1. Ba7In3O2 [Cmmm]: r2SCAN+rVV10, for the best-conducting or the mean polarisation (remark: above a zero of ε1 at 0.45 eV that is too damped to count) energy ħω_pl of the lowest plasma resonance (highest-conductivity or mean polarisation) 6.15 eV